First-principles data

Cs2Po5 (001) (#12), thickness t = 10.6 Å by HSEsol (remark: doubtful: it includes the strain energy of another functional's geometry) → surface energy γ 0.16 J m-2
magnesium scandium sulfide MgScS2 (#166), (11-20) surface, thickness t = 3.6 Å by PET-OMat-S (machine-learned potential) → surface energy γ 0.77 J m-2
W2NbGe2Si4 (Fmm2) by PBEsol → volume per atom 14.2 Å³ per atom
scandium(II) oxide (ScO) (#166), (11-20) surface, thickness t = 4.9 Å by r²SCAN → mean nearest-neighbor separation 2.023 angstrom, film thickness measured between the outermost atomic centers 3.320 angstrom, shortest nearest-neighbor distance 1.998 angstrom
hafnium germanide Hf2Ge (#140), Zn replacing Ge, 1 of 8 replaced by HSE12 → electronic density of states near the Fermi level (within about 0.4 eV) 0.357 states/eV per atom
barium bismuth sulfide Ba4Bi2S (#139) by AM05 → reciprocal of the direction-averaged inverse hole effective mass 0.423 m0, highest Γ-point phonon frequency of the simulation cell 276.2 cm-1
intermetallic NiCu2Zn3 (#164), neutral Ni-on-Zn antisite (next to 5 Cu and 3 Ni), relative to the pure elements, supercell of 36 atoms by HSE06 (remark: doubtful: it includes the strain energy of another functional's geometry) → defect formation energy 0.67 eV
magnesium cadmium telluride MgCd3Te4 (#38), Bi replacing Te (next to 2 Cd and 2 Mg), 1 of 16 replaced by r²SCAN → calculated largest energy gap near the Fermi level 1.188 eV, calculated HOMO-LUMO gap 0.000 eV
stillwellite-type SrBPO5 (P3221) by optB86b-vdW (remark: doubtful: it includes the strain energy of another functional's geometry) → ΔEf -2.87 eV/atom
Pb5STe4 (100) (#12), thickness t = 12.9 Å by LDA → electron affinity 4.22 eV
Zn5S2SeTe2 (#8), Cl replacing S (site 1 of 2), 1 of 6 replaced by r2SCAN+D4+SOC (remark: doubtful: it includes the strain energy of another functional's geometry) → energy of substitution 1.77 eV
Pd8InAl2 (P-1), neutral Pd vacancy (next to 3 Al, 1 In and 9 Pd), 33-atom cell by HSE06 → electronic density of states near the Fermi level (within about 0.4 eV) 0.279 states/eV per atom
calcium scandium nickel oxide CaSc4NiO8 (#160) by r2SCAN+rVV10 → highest spin moment of any atom 1.666 μ_B
intermetallic Ti5Ru3 (#123) by PBEsol (remark: without LO-TO splitting) → top zone-centre optical mode 341 cm-1
intermetallic TbTi2Ga4 (#139) by PBEsol → a-axis lattice constant 6.674 angstrom, lattice parameter c 5.381 angstrom, ρ_calc 7.394 g/cm^3, mean nearest-neighbor separation 2.678 angstrom, shortest nearest-neighbor distance 2.626 angstrom; vs experiment: a = 6.704, c = 5.478 Å (YbMo2Al4 type)
intermetallic CoCu2Al2 (110) (#107), thickness t = 4.2 Å by HISS → work function Φ 4.63 eV